PbMgBiH in P4/nmm, on the lattice of BaMgBiH; vdW-DF3-opt1; density of states N(E) averaged over approximately E_F ± 0.2 eV 0.114 states/eV per atom
HfPdZn2 in F-43m; DFT (PBEsol); density of states N(E) averaged over approximately E_F ± 0.2 eV 0.399 states/eV per atom; Fermi-surface average of v_F 4.821 10⁵ m/s; shear modulus (VRH average) 27.51 GPa; Young's modulus E in the Hill approximation 77.60 GPa; stiffness matrix element C11 154.2 GPa; stiffness matrix element C12 139.9 GPa
YLaIrZn in F-43m; HSE06 hybrid DFT; density of states N(E) averaged over approximately E_F ± 0.2 eV 0.487 states/eV per atom; Fermi-surface average of v_F 6.071 10⁵ m/s; shear modulus (VRH average) 26.94 GPa; Young's modulus E in the Hill approximation 73.24 GPa; stiffness matrix element C11 132.5 GPa; stiffness matrix element C12 63.70 GPa
ordered Ba0.5Sr0.5CuAs in P-3m1, #164, in the BaSrPt2As2 lattice; optB88-vdW; density of states N(E) averaged over approximately E_F ± 0.2 eV 0.161 states/eV per atom
AuNiZn4 in P4/mmm, #123; r2SCAN-L; density of states N(E) averaged over approximately E_F ± 0.2 eV 0.302 states/eV per atom
InB2As2Sb in Imm2, #44; DFT-LDA; density of states N(E) averaged over approximately E_F ± 0.2 eV 0.276 states/eV per atom
PtOs4Hf in F-43m, #216; HSE06 hybrid DFT; density of states N(E) averaged over approximately E_F ± 0.2 eV 1.106 states/eV per atom
ordered W0.5Mo0.5Si0.5Ge1.5 in Cm, #8, +1% strain applied along the [100] axis; HSEsol; density of states N(E) averaged over approximately E_F ± 0.2 eV 0.082 states/eV per atom; energy relative to the unstrained structure 1.948 meV atom⁻¹; uniaxial stress (tension positive) 4.362 GPa
NiAu5 in P4/mmm, #123; WC; density of states N(E) averaged over approximately E_F ± 0.2 eV 0.469 states/eV per atom
Ba2Sb in I4/mmm, #139; r2SCAN meta-GGA; density of states N(E) averaged over approximately E_F ± 0.2 eV 0.516 states/eV per atom
NiPt4Co in P4/mmm, #123, uniaxial ε_[100] = +2.25%, ε_⊥ = 0; HSE06 hybrid DFT; density of states N(E) averaged over approximately E_F ± 0.2 eV 0.352 states/eV per atom; spin polarization around the Fermi energy -14.45 %; largest on-site spin moment 2.469 μB; energy relative to the unstrained structure 8.649 meV atom⁻¹; uniaxial stress (tension positive) 8.203 GPa
TiNbRu3Ga in Amm2, -1.5% uniaxial strain along [001]; r2SCAN meta-GGA; density of states N(E) averaged over approximately E_F ± 0.2 eV 0.171 states/eV per atom; energy relative to the unstrained structure 2.936 meV atom⁻¹; uniaxial stress (tension positive) -4.297 GPa
InAuBaGe2 in I4mm, #107, in the BaAuAlGe2 lattice; DFT (PBEsol); density of states N(E) averaged over approximately E_F ± 0.2 eV 0.331 states/eV per atom; Drude plasma energy ħω_p averaged over directions 5.441 eV; ab-plane unscreened plasma frequency 5.979 eV; c-axis Drude plasma frequency 4.160 eV; product of resistivity and electron mean free path, averaged over directions 15.86 10⁻¹⁶ Ω m²; ρλ perpendicular to the c-axis 13.45 10⁻¹⁶ Ω m²
YBa2S3 in P-3m1, #164; TPSS; density of states N(E) averaged over approximately E_F ± 0.2 eV 0.297 states/eV per atom
TiTa2B6 in P6/mmm, #191; SCAN; density of states N(E) averaged over approximately E_F ± 0.2 eV 0.242 states/eV per atom
CuGeAsSe in R3m; r2SCAN+rVV10; density of states N(E) averaged over approximately E_F ± 0.2 eV 0.127 states/eV per atom
Pt2YLa in Amm2, #38, under biaxial strain of +1.6% in the (001) plane; DFT (PBEsol); density of states N(E) averaged over approximately E_F ± 0.2 eV 0.647 states/eV per atom; Fermi-surface average of v_F 4.861 10⁵ m/s; energy relative to the unstrained structure 5.007 meV atom⁻¹; half-trace of the in-plane stress tensor (compression negative) 2.104 GPa
IrVO4 in Cmmm, #65, in the RuIrO4 lattice; r2SCAN meta-GGA; density of states N(E) averaged over approximately E_F ± 0.2 eV 0.497 states/eV per atom; spin polarization around the Fermi energy 32.11 %; largest on-site spin moment 0.935 μB
CaCuAl4Ge2 in R-3m; r2SCAN+rVV10+SOC; density of states N(E) averaged over approximately E_F ± 0.2 eV 0.192 states/eV per atom
Mo2HfN in Cmmm, #65; HSE06 hybrid DFT; density of states N(E) averaged over approximately E_F ± 0.2 eV 0.533 states/eV per atom; Fermi-surface average of v_F 4.485 10⁵ m/s
ScPb in Cmcm; r2SCAN meta-GGA; density of states N(E) averaged over approximately E_F ± 0.2 eV 0.576 states/eV per atom; Fermi-surface average of v_F 4.497 10⁵ m/s
La2PdSi3 in Pmm2, +2% biaxial strain in the (001) plane; TASK; density of states N(E) averaged over approximately E_F ± 0.2 eV 0.306 states/eV per atom
ordered In0.25Al0.75 in Cmmm, #65; DFT (PBEsol); density of states N(E) averaged over approximately E_F ± 0.2 eV 0.424 states/eV per atom; Drude plasma energy ħω_p averaged over directions 11.63 eV; product of resistivity and electron mean free path, averaged over directions 5.627 10⁻¹⁶ Ω m²
HfGa7 in Fm-3m; HSE06 hybrid DFT; density of states N(E) averaged over approximately E_F ± 0.2 eV 0.435 states/eV per atom
MgAgAl4 in C2/m, +2.4% biaxial strain in the (001) plane; vdW-DF; density of states N(E) averaged over approximately E_F ± 0.2 eV 0.385 states/eV per atom; energy relative to the unstrained structure 3.409 meV atom⁻¹; half-trace of the in-plane stress tensor (compression negative) 0.724 GPa
In3CoBa in Pm-3m, #221; AM05 (remark: doubtful); density of states N(E) averaged over approximately E_F ± 0.2 eV 0.555 states/eV per atom
3R-NbSe2, (0001) plane strained biaxially by +1%, remaining dimensions unchanged; rVV10; density of states N(E) averaged over approximately E_F ± 0.2 eV 1.032 states/eV per atom; Fermi-surface average of v_F 2.156 10⁵ m/s; energy relative to the unstrained structure 2.609 meV atom⁻¹; half-trace of the in-plane stress tensor (compression negative) 1.718 GPa
InIr2Ti in P4/mmm, #123; vdW-DF2; density of states N(E) averaged over approximately E_F ± 0.2 eV 0.682 states/eV per atom; Fermi-surface average of v_F 3.214 10⁵ m/s
HfV2C2 in R-3m; DFT (PBEsol); density of states N(E) averaged over approximately E_F ± 0.2 eV 0.425 states/eV per atom; shear modulus (VRH average) 117.8 GPa; Young's modulus E in the Hill approximation 300.8 GPa; stiffness matrix element C11 423.4 GPa; stiffness matrix element C12 112.1 GPa; stiffness matrix element C13 132.1 GPa
Ir2NbTaLa in I-4m2, #119; DFT (PBEsol); density of states N(E) averaged over approximately E_F ± 0.2 eV 0.645 states/eV per atom; shear modulus (VRH average) 55.04 GPa; Young's modulus E in the Hill approximation 148.6 GPa; stiffness matrix element C11 254.2 GPa; stiffness matrix element C12 136.3 GPa; stiffness matrix element C13 125.1 GPa
Y3CuSi2Al3 in P-62m, #189, in the Y3CuGa2Al3 lattice; r2SCAN meta-GGA; density of states N(E) averaged over approximately E_F ± 0.2 eV 0.448 states/eV per atom
La2Mg3Ca in P4/mmm, #123, in the SrMg3La2 lattice; PBEsol+SOC; density of states N(E) averaged over approximately E_F ± 0.2 eV 1.005 states/eV per atom